ordered In$_{0.125}$Al$_{0.875}$P$_{0.75}$As$_{0.25}$ in Cm, S at the As position ($\mathrm{S_{As}}$) (site 1 of 2), substituted fraction x = 1/4 by PBEsol (remark: doubtful) → total spin magnetic moment of the cell 0.198 μB, highest spin magnetic moment among all atomic sites 0.006 μB
BaMo2F8 in Immm, neutral F vacancy (site 1 of 3), 33-atom cell by r²SCAN (remark: not the ground state) → total spin magnetic moment of the cell 19 μB, highest spin magnetic moment among all atomic sites 2.058 μB
AlZn$_{2}$AgSe$_{4}$ in I$\bar{4}$2m, Ni at the Al position ($\mathrm{Ni_{Al}}$), substituted fraction x = 1/5 by r²SCAN+rVV10 → total spin magnetic moment of the cell 3 μB, highest spin magnetic moment among all atomic sites 1.477 μB
Zn$_{2}$SnMgO$_{4}$ in Pmm2, neutral missing Sn atom ($\mathrm{V_{Sn}}$), calculated in a cell of 32 atoms by PBEsol+D3(BJ) (remark: doubtful) → total spin magnetic moment of the cell 0.336 μB, highest spin magnetic moment among all atomic sites 0.070 μB
ordered Na$_{0.8}$Li$_{0.2}$I in R$\bar{3}$m, neutral missing I atom ($\mathrm{V_{I}}$) (site 1 of 3), calculated in a cell of 30 atoms by r²SCAN → total spin magnetic moment of the cell 1 μB, highest spin magnetic moment among all atomic sites 0.031 μB
scheelite scandium vanadate, W at the vanadium position ($\mathrm{W_{V}}$), substituted fraction x = 1/8 by mTASK → total spin magnetic moment of the cell 1 μB, highest spin magnetic moment among all atomic sites 1.049 μB
Cu$_{2}$Ba$_{3}$Cs$_{2}$Sb$_{2}$S$_{10}$ in P$\bar{1}$, Br at the S position ($\mathrm{Br_{S}}$) (site 1 of 5), substituted fraction x = 1/20 by r²SCAN → total spin magnetic moment of the cell 1 μB, highest spin magnetic moment among all atomic sites 0.224 μB
Ag$_{3}$NO$_{3}$Se in R3c, Sn at the Se position ($\mathrm{Sn_{Se}}$), substituted fraction x = 1/4 by PBEsol (remark: doubtful: the moment doesn't fit the electron count, so bands are partly filled on this k-mesh) → total spin magnetic moment of the cell 0.707 μB, highest spin magnetic moment among all atomic sites 0.079 μB
SnCuCr4Se8 in I-4m2, Cl substituting for Se (next to 3 Cr and 1 Cu), 1 in 16 by HISS → total spin magnetic moment of the cell 24.87 μB, highest spin magnetic moment among all atomic sites 3.303 μB
2H-molybdenum diselenide, Ca at the Mo position ($\mathrm{Ca_{Mo}}$), 5.56% Ca-doped by LDA (remark: doubtful: the moment doesn't fit the electron count, so bands are partly filled on this k-mesh) → total spin magnetic moment of the cell 1.443 μB, highest spin magnetic moment among all atomic sites 0.161 μB
RbKSc2S4 in P-6m2, neutral S vacancy (site 2 of 2), 32-atom cell by AM05 (remark: doubtful) → total spin magnetic moment of the cell 0.326 μB, highest spin magnetic moment among all atomic sites 0.032 μB
silver aluminium sulfide (AgAlS$_{2}$) in P3m1, Fe at the Ag position ($\mathrm{Fe_{Ag}}$), substituted fraction x = 1/9 by LDA → total spin magnetic moment of the cell 3 μB, highest spin magnetic moment among all atomic sites 2.973 μB